First-principles data

Q: What does DFT-r2SCAN give for nisbite (nickel diantimonide)?
A: The average screening-induced shift of the nickel 2p3/2 level is -0.06 eV.

Q: What does DFT-r2SCAN give for CsNi₄Sb₂ (R-3m)?
A: The average screening-induced shift of the nickel 2p3/2 level is -0.27 eV.